DFT results

formula	symmetry	theory	total magnetic moment per atom [μB/atom]
sodium perrhenate (NaReO$_4$)	I4$_1$/a, no. 88	DFT-HSE06	0.00